* Ruddlesden–Popper O7Sr3Ti2 (No. 139): r²SCAN dω_max/dP 6.3 cm-1/GPa, Grüneisen parameter of the highest-frequency mode 1.41, lowest Grüneisen parameter among modes from 50 cm-1 upward 0.29, bulk modulus 154 GPa
* As4GeSiZn2 (No. 82): r2SCAN + SOC (remark: The undoped crystal's own electrons and holes change the coefficient by 10 μV/K or more up to 10¹⁸ per cm³ at 900 K, and the second set's often at heavier doping and lower temperature too. Those values hang on the gap, and on giving electrons and holes the same relaxation time. r2SCAN usually makes a gap too narrow. HSE06 gives these bands a gap of 1.34 eV) intrinsic a-axis conductivity per unit relaxation time (σa/τ) at T = 600 K 0.00053 ×10¹⁸ per Ω m s, intrinsic a-axis conductivity per unit relaxation time (σa/τ) at T = 900 K 0.022 ×10¹⁸ per Ω m s, intrinsic c-axis conductivity normalised by the relaxation time τ at 600 K 0.00056 ×10¹⁸ per Ω m s, intrinsic c-axis conductivity normalised by the relaxation time τ at 900 K 0.023 ×10¹⁸ per Ω m s
* Ba4P2Pd (No. 122): r2SCAN+rVV10 (remark: without LO-TO splitting) highest-frequency Γ mode without LO–TO splitting 221 cm^-1
* LiO4ScSi (No. 62), conduction-band electrons: HSE06 + SOC Seebeck coefficient (1e+18 cm⁻³ doping, 300 K) -571 uV/K, Seebeck coefficient (1e+19 cm⁻³ doping, 300 K) -375 uV/K, Seebeck coefficient (1e+20 cm⁻³ doping, 300 K) -196 uV/K, Seebeck coefficient (1e+21 cm⁻³ doping, 300 K) -99 uV/K
* B6Co21Sc2 (No. 225): r²SCAN dω_max/dP 4.7 cm-1/GPa, Grüneisen parameter of the highest-frequency mode 1.74, bulk modulus 207 GPa
* YNiGe2 (Cmcm): r²SCAN plasma frequency along the a axis 5.1 eV, plasma frequency along the b axis 3.6 eV, c-axis plasma frequency 5.0 eV
* GaLaO3 (No. 140), hole transport: HSE06 + SOC Seebeck coefficient (1e+18 cm⁻³ doping, 300 K) 555 uV/K, Seebeck coefficient (1e+19 cm⁻³ doping, 300 K) 362 uV/K, Seebeck coefficient (1e+20 cm⁻³ doping, 300 K) 205 uV/K, Seebeck coefficient (1e+21 cm⁻³ doping, 300 K) 163 uV/K
* Al3Ca2Cu (No. 194): r²SCAN phonon cutoff energy 42 meV
* AlGaSe2Te2Zn (No. 1), conduction-band electrons: r2SCAN + SOC maximum power factor per unit relaxation time (PF/τ) at 300 K 6.3 ×10¹⁰ W/(m K² s), maximum power factor per unit relaxation time (PF/τ) at 600 K 21 ×10¹⁰ W/(m K² s), maximum power factor per unit relaxation time (PF/τ) at 900 K 38 ×10¹⁰ W/(m K² s)
* ClCuHgSe (No. 55): r²SCAN static dielectric constant 13
* O11P2Te3 (No. 14): HSE06 electronic dielectric constant 3.60, refraction index 1.90, linear birefringence 0.111, reflectance R (hν < Eg) 0.096, αel 25.0 Å³ per formula unit
* D022 Pd3Ta (No. 139): PBEsol + SOC critical temperature Tc (Coulomb pseudopotential μ* = 0.10) 0.00 K, critical temperature Tc (Coulomb pseudopotential μ* = 0.16) 0.00 K
* Br2CeSe2 (No. 12), T = 300 K: r2SCAN+rVV10 50% quantile of the κL-weighted phonon frequency distribution for a 100 nm grain size 26 cm^-1, 90% quantile of the κL-weighted phonon frequency distribution for a 100 nm grain size 124 cm^-1
* Ba3CrN3 (No. 176): r2SCAN + SOC (remark: The undoped crystal's own electrons and holes change the coefficient by 10 μV/K or more up to 10²⁰ per cm³ at 300 K, up to 10²¹ at 600 K and up to 10²¹ at 900 K, and the second set's often at heavier doping and lower temperature too. Those values, of which some even have their sign reversed, hang on the overlap, and on giving electrons and holes the same relaxation time. r2SCAN can close a real gap. HSE06 gives these bands no gap) a-axis Seebeck coefficient αa (undoped, T = 300 K) -24 uV/K, a-axis Seebeck coefficient αa (undoped, T = 600 K) -41 uV/K, a-axis Seebeck coefficient αa (undoped, T = 900 K) -44 uV/K, undoped c-axis Seebeck coefficient at 300 K -13 uV/K, undoped c-axis Seebeck coefficient at 600 K -20 uV/K, undoped c-axis Seebeck coefficient at 900 K -28 uV/K
* FeGa2Zr6 (No. 189): r²SCAN avg. on-site spring constant k of Zr 110 N/m, avg. on-site spring constant k of Fe 98 N/m, avg. on-site spring constant k of Ga 99 N/m
* O12Se2TlV3 (No. 173): r2SCAN+rVV10 heat of formation -1.9 eV/atom
* rhombohedral FOSm, conduction-band electrons: r2SCAN + SOC maximum power factor per unit relaxation time (PF/τ) at 300 K 18 ×10¹⁰ W/(m K² s), maximum power factor per unit relaxation time (PF/τ) at 600 K 33 ×10¹⁰ W/(m K² s), maximum power factor per unit relaxation time (PF/τ) at 900 K 45 ×10¹⁰ W/(m K² s)
* La2Si2O7 (P1): r²SCAN root-mean-square displacement of lanthanum atoms along a at 298 K 0.073 Å, rms displacement of La along the b axis at 298 K 0.076 Å, rms thermal displacement of La atoms parallel to c at 298 K 0.077 Å, root-mean-square displacement of silicon atoms along a at 298 K 0.065 Å, rms displacement of Si along the b axis at 298 K 0.066 Å, rms thermal displacement of Si atoms parallel to c at 298 K 0.067 Å
* Ga2Ni6Tm3 (No. 229): r²SCAN ωp 2.2 eV, square root of the mean-square Fermi velocity 0.23 ×10⁶ m/s, N_↑(EF) + N_↓(EF) 0.55 per eV per atom, EPC constant λ 0.37, transport electron-phonon coupling constant 0.34, median phonon energy weighted by α_tr²F(ω)/ω 15 meV
* CrO6SeSr (No. 5): r²SCAN (remark: without LO-TO splitting) highest-frequency Γ mode without LO–TO splitting 722 cm^-1
* BaO12Sr3Zr4 (No. 6): r²SCAN centroid of the Ba-projected phonon DOS 113 cm^-1, centroid of the Sr-projected phonon DOS 120 cm^-1, centroid of the Zr-projected phonon DOS 232 cm^-1, centroid of the O-projected phonon DOS 374 cm^-1
* Zr3SnO8 (I-42m), holes: HSE06 + SOC Seebeck coefficient (1e+18 cm⁻³ doping, 600 K) 830 uV/K, Seebeck coefficient (1e+19 cm⁻³ doping, 600 K) 632 uV/K, Seebeck coefficient (1e+20 cm⁻³ doping, 600 K) 436 uV/K, Seebeck coefficient (1e+21 cm⁻³ doping, 600 K) 250 uV/K
* In2S4Te (No. 87), T = 600 K: r2SCAN+rVV10 κph ∥ a 1.9 W/(m·K), κL along b 1.9 W/(m·K), lattice part of the thermal conductivity along c 2.1 W/(m·K)
* Ba2MoNdO6 (No. 2): r2SCAN+U and HSE06 highest infrared-active longitudinal optical mode frequency 733 cm^-1